* copper(I) nitrate (space group R3̄c): r²SCAN isochoric specific heat capacity (298 K) 0.675 kJ/(kg K)
* CaPdF₆ (space group P3̄1c): r²SCAN isochoric specific heat capacity (298 K) 0.628 kJ/(kg K)
* YMgGaS₄ (space group Imma): r²SCAN isochoric specific heat capacity (298 K) 0.509 kJ/(kg K)
* Li3FeN2 (space group Ibam): r²SCAN isochoric specific heat capacity (298 K) 1.03 kJ/(kg K)
* CaMg₂Bi₂ (space group P3̄m1): r2SCAN+rVV10 isochoric specific heat capacity (298 K) 0.235 kJ/(kg K)
* KLi3Fe(C2O4)3 (space group C2/c): r2SCAN+U isochoric specific heat capacity (298 K) 0.944 kJ/(kg K)
* RbAlSiO₄ (space group Pna2₁): r²SCAN isochoric specific heat capacity (298 K) 0.578 kJ/(kg K)
* triclinic neodymium orthoborate: r²SCAN isochoric specific heat capacity (298 K) 0.405 kJ/(kg K)
* WSb₂O₆ (space group P2₁): r²SCAN isochoric specific heat capacity (298 K) 0.330 kJ/(kg K)
* LiCrSnS₄ (space group Imma): r²SCAN isochoric specific heat capacity (298 K) 0.501 kJ/(kg K)
* Na₃BeAlSi₂O₈ (space group P2₁2₁2): r²SCAN isochoric specific heat capacity (298 K) 0.865 kJ/(kg K)
* calcium scandate (space group Pnma): r²SCAN isochoric specific heat capacity (298 K) 0.703 kJ/(kg K)